Simulation summary

With PBEsol, we obtain for one adsorbed Bi atom on an Cu(100) substrate (remark: the same calculation in r2SCAN+rVV10 missed its lab check on metal adatoms) an Eb of the adatom relative to the free atom (negative = bound) of -3.662 eV. Calculations on a single Cu adatom on the bare anatase TiO2(101) surface with r²SCAN+rVV10 (remark: this method missed its lab check on metal adatoms) yield an Eb of the adatom relative to the free atom (negative = bound) of -2.545 eV. Calculations on a single zirconium adatom on a bare RuAl(110) surface with r²SCAN+rVV10 (remark: this method missed its lab check on metal adatoms; the program warned about an electronic state; the slab's magnetism may be an artefact) yield an Eb of the adatom relative to the free atom (negative = bound) of -6.696 eV. Calculations on a single Nb adatom on Ir(100) with r²SCAN+rVV10 (remark: this method missed its lab check on metal adatoms) yield an Eb of the adatom relative to the free atom (negative = bound) of -8.176 eV.